Simulation summary

According to r2SCAN, Al2K2SeS3 in P1, no. 1 has an electron effective mass of 0.37 m_0.
At the HSE06+BSE level, the rubidium tantalum fluoride RbTaF6 in Fm-3m, no. 225 (uniaxial strain ε = -1% along [001]) shows an exciton binding energy (lowest direct state) of 4.899 eV, an E_opt (first bright exciton) of 5.200 eV and a refractive index at 589 nm including excitonic effects of 1.394.
According to PET-OMat-S (machine-learned potential), Pb5Be2S4Se3 in R3m, no. 160 (remark: doubtful: it relaxed to a cell whose proportions differ from the given one's by over 8%; without LO-TO splitting) has a highest optical phonon frequency at Γ of 441 cm^-1.
At the LDA level, Pb2Sb2O7 in Imma shows an electron effective mass of 0.75 m_0.
At the PBEsol level, the rubidium zinc selenide Rb2ZnSe2 in Ibam, no. 72 shows a relative permittivity εr (electronic contribution, averaged over directions) of 4.379 and an orientationally averaged refractive index in the long-wavelength limit of 2.093.
At the PBEsol level, the zinc nitride ZnN6 in C2, no. 5 (-1.6% (001) biaxial strain) shows a volume per atom of 14 Å^3/atom.
At the PBEsol level, M'-TaGdO4 (-1% (001) biaxial strain) shows a maximum local spin moment of 6.870 Bohr magnetons, a strain energy Es of 2.159 meV per atom and a mean biaxial stress (tension positive) of -2.804 GPa.
According to HSE06, Mg4S2SeTe in P4mm, no. 99 has a theoretical lowest direct bandgap of 2.569 eV and a reciprocal of the direction-averaged inverse hole effective mass of 0.427 m_0.
At the PBEsol level, intermetallic CaGa3Al in I4mm, no. 107 (at p = 8 GPa) (remark: without LO-TO splitting) shows a highest optical phonon frequency at Γ of 411 cm^-1.
At the r2SCAN level, NbGe2 in I4/mmm shows a compression modulus of 152 GPa.
According to mBEEF, Ca2K2IBr5 in Amm2, no. 38 has a mixing enthalpy with respect to Cmcm KCaBr3 and Cmcm KCaI3 of 9.357 meV per atom.
At the HSEsol level, intermetallic Nb5Mo in Cmmm, no. 65 (remark: doubtful: differences from other cells or methods may come from unequal k-meshes, smearings or other settings; without LO-TO splitting) shows a highest optical phonon frequency at Γ of 250 cm^-1.
At the r2SCAN level, HgCdTe2 in Pmc21 shows a minimum optical phonon frequency ω_min at the Γ point (imaginary modes negative) of 18.29 cm^-1, a κl,avg (300 K) of 1.024 W/(m K) and an average lattice thermal conductivity of the isotopically pure crystal at 300 K of 1.027 W/(m K).
According to TM, cubic HfCaF6 has a volume per atom of 19 Å^3/atom.
At the PET-OMat-S (machine-learned potential) level, B4 MgS shows a κl,avg (300 K) of 33.76 W/(m K), a κ_lat ⊥ c at 300 K of 32.97 W/(m K), a c-axis lattice thermal conductivity at 300 K of 35.34 W/(m K) and an average lattice thermal conductivity of the isotopically pure crystal at 300 K of 35.44 W/(m K).
At the evGW@r2SCAN level, PdSe2Br6 in P-1, no. 2 (at p = 4 GPa) shows a theoretical band gap Eg of 1.9 eV.